Simulation summary

Formula, Space group, Functional, Result
orthorhombic Sr₂Rh₅B₄, Fmmm, GGA-PBE, K_0 150 GPa
tetragonal Sr₂CoFeO₆, P4/mmm, HSE, E_g^HSE06 0.00 eV